crystal & space group & system & theory & remark & net spin moment [Bohr magnetons per atom] & experiment \\
\hline
Co & Fm-3m & - & PW91 & - & 1.65 & saturation moment per atom 1.7 μB (fcc, bulk phase value) \\
IrCo5 & Amm2 & at 3 GPa & PBEsol & - & 1.34 & - \\
Ti3Sn3S2O2 & C2, no. 5 & - & PBE & - & 0.12 & - \\
MgTiCrO5 & P-1, no. 2 & - & PBE+U & - & 0.25 & - \\
Cr3CoS4Br4 & - & two-dimensional (2D) nanosheet, -1.2% uniaxial strain along a shortest lattice vector & PBE & - & 0.75 & - \\
pyrolusite (manganese dioxide) & - & +2% uniaxial strain along [001] & PBEsol & - & 0.00 & - \\
Sr2CeWS6 & P4/mmm, no. 123 & - & r2SCAN & doubtful & 0.01 & - \\
Au2CoIn & P3m1, no. 156 & - & MS2 & - & 0.43 & - \\
Ba2Zr2Ni3O8 & I4/mmm & - & PBEsol & - & 0.02 & - \\
triclinic CuWO4 & P-1 & - & TPSS & - & 0.17 & - \\
Fe2CoNiB4 & Pm, no. 6 & -1% biaxial strain in the (001) plane & vdW-DF & - & 0.19 & - \\
CsTiTeSe & Pmm2, no. 25 & - & PBE & - & 0.25 & - \\
SrCaRu2O6 & P4/mmm, no. 123 & at 4 GPa & r2SCAN & doubtful & 0.40 & - \\
spinel CuCrTiS4 & Imma, no. 74 & +1% biaxial strain in the (100) plane, other dimensions held & LDA & - & 0.42 & - \\
NiPS3 & C2/m & - & rev-vdW-DF2 & - & 0.00 & - \\
Mn (manganese metal) & Im-3m, no. 229 & - & LDA & - & 0.30 & - \\
NaCrO2 (sodium chromite) & R-3m, no. 166 & - & PBE & - & 0.74 & - \\
Rb2CoZnF6 & P4/mmm & - & r2SCAN & - & 0.30 & - \\
Mo2RuCo & P3m1 & - & PBEsol & - & 0.19 & - \\
FeNiB & Fmmm, no. 69 & -1% biaxial strain in the (010) plane & PBE & - & 0.62 & - \\
TaVO4 & Pmn2_1, no. 31 & on the lattice of TaNbO4 & LDA & - & 0.30 & - \\
KMoAsCl2 & P-6m2, no. 187 & - & PBE & - & 0.24 & - \\
SrFe2PbO6 & P4/mmm, no. 123 & - & PBE & - & 0.73 & - \\
KEuHfNbO6 & F-43m, no. 216 & - & r2SCAN & - & 0.70 & - \\